tetragonal CrPt5P (P4/mmm), cobalt-for-chromium substitution, substituted fraction x = 1/4; r²SCAN; ΔE_sub 0.80 eV
tetragonal Nb4VGa3 (I4/mcm), (101) facet, 11.1 Å slab; r²SCAN; E_vac − E_F 3.98 eV
rhombohedral Ge2AlTaO6 (R3); r2SCAN+rVV10; m_e* 1.84 m0
Cs2SbOF5 (I4mm), neutral Cs vacancy, 36-atom cell; r2SCAN+D4; cell spin magnetic moment 1 μ_B; max. atomic spin moment m_s 0.280 μ_B